{"formula": "ScSb₃Se₄TeS", "sg": "Pm", "xc": "rVV10", "incompressibility [GPa]": 35}